{"formula": "Mg3Nb6O11", "sg": "P-3m1", "xc": "G0W0 with spin-orbit coupling", "theoretical E_g [eV]": 1.17}
{"formula": "Ba3Sb4(100) surface", "sg": "Fdd2, #43", "xc": "r²SCAN+rVV10", "γ_surf [J/m²]": 0.51}
{"formula": "Ir17MnLa27", "sg": "P1, #1", "xc": "r²SCAN", "V/N [Å³/atom]": 27.0}
{"formula": "SnAg2Te2Se", "sg": "Cmc21, #36", "xc": "HSE06", "valence-band N_v*K* at the HSE06 level": 1.0, "HSE06 hole effective mass along the lightest direction [m_e]": 0.37, "HSE06 hole effective mass along the heaviest direction [m_e]": 3.76, "minimum same-k energy spacing between the topmost valence band and the next near the valence band maximum in HSE06 [eV]": 0.10, "assured N_v*K* for holes (HSE06)": 1.0, "assured m*_DOS,h (HSE06) [m_e]": 0.67}
{"formula": "RuMn2V3(103) surface", "sg": "P4/mmm, #123", "xc": "r²SCAN", "ΔE_ads of undissociated H2O at the r²SCAN level [eV]": -0.79}
{"formula": "Ba4Pd3Cu", "sg": "Pmm2", "xc": "r²SCAN", "mass per unit volume [g/cc]": 6.21, "energy relative to competing phases [meV atom⁻¹]": 19, "E_coh [eV atom⁻¹]": 3.49, "DOS at E_F [per eV per atom]": 0.44}
{"formula": "RhBi4Ge5O18", "sg": "P1, #1", "xc": "r²SCAN", "mass per unit volume [g/cc]": 6.42, "energy relative to competing phases [meV atom⁻¹]": 97, "E_coh [eV atom⁻¹]": 4.52}
{"formula": "AlGaV4N2", "sg": "P-6m2, #187", "case": "neutral N vacancy", "xc": "r²SCAN", "ΔM_tot per vacancy [Bohr magnetons]": 0.05}